DFT results

1. reaction Al(C2H5)2(Cp)* → Al(C2H5)2* + (Cp)* on Al-terminated Al3Ti(110): optB88-vdW//rev-vdW-DF2 (remark: the same calculation in rev-vdW-DF2 missed its lab check; the barrier may be far too high, as the path may not begin at the reactant's lowest pose; DFT didn't follow the whole path) activation energy (E$_{a}$) relative to the adsorbed reactant state 0.46 eV, apparent activation barrier, referenced to the gas-phase reactant -0.66 eV
2. dimolybdenum nitride (Mo$_{2}$N) [I4$_{1}$/amd], Mn on the N site (Mn$_{N}$): r2SCAN meta-GGA QTAIM atomic charge q(Mn) -0.15 e, Mn site moment, m(Mn) 0.0 μB, relaxation volume 10.7 Å³, shortest Mn-N interatomic distance 2.04 angstrom, shortest Mn-Mo interatomic distance 2.12 angstrom